Simulation summary

* silver gallium aluminum telluride (Ag2GaAlTe4) (space group I-4, no. 82), (101)-oriented surface, terminated by Te over Ga, from the bulk band edges: hybrid DFT (HSE06) electron affinity 3.9 eV
* ordered In0.75Ga0.25Sb(001) (space group I-42m, no. 121), terminated by half a plane of In over 2 Sb, from the bulk band edges: r2SCAN+rVV10 electron affinity 4.3 eV